PtCa6P2 (P-62m, No. 189) / r2SCAN+rVV10 / Im ε_inter at ħω = 3 eV 6.6 / Im ε_inter at ħω = 5 eV 7.8